Computed values

Compound	System	Method	Remark	Segregation energy from its most stable site in bulk Mo (negative if bound) [eV]
interstitial O at the asymmetric 52.2° grain boundary (3 -4 0)/(2 -11 10) (Σ75) in bcc Mo	site ranked 3 of 142 from the most stable by a learned potential, 0.67 solute atoms per nm²	RPBE	not checked against measurements	-2.63